Computed values

Ru(0001), with a quarter layer of O in hcp hollows (2×2), surface Ru atom (bonded to 9 Ru, and to C of the adsorbate; 1.1 Å below the adsorbate-free surface's top heavy atom) beside intact adsorbed CF, coverage 0.99 per nm² by r²SCAN ΔSCF on r²SCAN+rVV10 geometries (remark: its lab check passed, but had no case like this; at best metastable, as a reacted form is lower) → binding energy of the Ru 3d5/2 photoemission line (zero at the Fermi level, calibrated using one measured line) 279.59 eV, Ru 3d5/2 core-level shift with respect to the substrate line -0.41 eV, initial-state contribution to the Ru 3d5/2 core-level shift relative to the substrate peak -0.35 eV, Ru 3d5/2 final-state shift vs. the substrate line -0.06 eV